The (001) surface of PdAu2In6 [Immm] (13.7 Å film) was studied in DFT-r2SCAN, where its surface energy per unit area equals 0.73 J m-2.

Within DFT-PBEsol, the (110) surface of CsCl-type NpAs [Pm-3m] (12.1 Å film) is found to have a ⟨d_NN⟩ of 2.934 Å, a slab thickness between the outermost nuclei of 10.05 Å and a shortest interatomic distance of 2.870 Å.

The (001) face of MnP-type nickel monosilicide (8.3 Å thick) was studied in HSEsol, where its DOS near E_F (about ±0.2 eV) equals 0.302 states/eV per atom.

Within DD-RSH-CAM, monoclinic Sb₅As₃Se₁₂ [Pm] is found to have a calculated bandgap energy of 0.98 eV.

YInSe2 [R3m] was studied in HISS, where its conduction-band effective mass equals 0.48 mₑ.

Within PET-OMat-S (machine-learned potential), orthorhombic Ti₂Pb₃SrO₈ [Amm2] is found to have a maximum zone-centre phonon frequency ω_max of the modelled cell of 761.2 cm-1.

Cd4Zn4SeO7 [Cm] (close pair) was studied in MACE-MPA-0 (machine-learned potential), where its defect–defect interaction energy (negative if attractive) equals -0.671 eV.

Within DFT-PBEsol, tetragonal Sr₄SbTe₂Cl [I4/mmm] (remark: doubtful) is found to have a conduction-band effective mass of 0.36 mₑ.

Within AM05, Sc6As2SeS3 [C2] (remark: doubtful: it includes the strain energy of another functional's geometry) is found to have a formation energy from the elements of -1.69 eV/atom.

The (110) face of cubic caesium hexafluorotitanate [Fm3̄m] (6.4 Å thick) was studied in optB88-vdW, where its electron affinity χ equals 3.15 eV.

Within DFT-r2SCAN, the (101) face of tetragonal Al₂Rh₃Fe [P4/mmm] (8.4 Å thick) is found to have a DOS near E_F (about ±0.2 eV) of 0.325 states/eV per atom, a near-E_F spin polarization of -20.63 % and a highest spin magnetic moment among all atomic sites of 3.491 μB.

tetragonal Sn₃Ba [I4/mmm] was studied in DFT-r2SCAN, where its theoretical density equals 6.445 g cm⁻³, its ⟨d_NN⟩ equals 3.144 Å, its cell parameter a equals 8.677 Å, its lattice constant c equals 13.51 Å and its average distance from Sn to its 5 nearest neighbors equals 3.110 Å.